Computed values

ordered NaMg<sub>0.5</sub>Cd<sub>0.5</sub> (P6<sub>3</sub>/mmc), +4.5% [1-100] uniaxial strain, lateral dimensions fixed | DFT-LDA (remark: without LO-TO splitting) | highest optical phonon frequency at Γ: 187 cm-1